DFT results

AM05 gives Bi2Rh in #12 a density of states N(E) averaged over approximately E_F ± 0.2 eV of 0.549 states/eV per atom.
r²SCAN predicts that FeCuCaGe2 in #119 ((001) plane strained biaxially by +2.4%, remaining dimensions unchanged) (remark: not the ground state) has a density of states N(E) averaged over approximately E_F ± 0.2 eV of 0.461 states/eV per atom, a spin polarisation in the vicinity of the Fermi level of -26.54 %, a maximum spin magnetic moment on a single atom of 2.814 Bohr magnetons, a strain-induced change in total energy of 8.532 meV per atom and a ⟨σ_∥⟩ (tension positive) of 3.548 GPa.
SOGGA predicts that Al3Ga5P8 in #38 (-2% [001] uniaxial strain) has an atomic volume of 19.9 A^3/atom.
MACE-MPA-0 (machine-learned potential) gives Cd3ZnTeSe3 in #160 a second-order elastic constant C44 of 13.32 GPa, a Poisson's ratio ν_H in the Hill approximation of 0.336, a longitudinal sound velocity v_l (polycrystalline) of 3.416 km s⁻¹, an isotropic aggregate V_S of 1.696 km s⁻¹ and a θ_D from the mean sound velocity of 182.5 K.
HLE17 predicts that Ge3Si6C in R3m (+2% biaxial strain in the (0001) plane) has a density of states N(E) averaged over approximately E_F ± 0.2 eV of 0.042 states/eV per atom.
r²SCAN predicts that corundum-type Ta2Mg4O9 (at 3 GPa) has an electron band mass of 1.26 mₑ.
HSE12s predicts that Os4O5 in #63 has a density of states N(E) averaged over approximately E_F ± 0.4 eV of 0.422 states/eV per atom.
PET-OMat-S (machine-learned potential) predicts that SnZnCu2S2Se2 in #1 (P1-ordered, unlike-pair fraction 50%) has an atomic volume of 22.1 A^3/atom.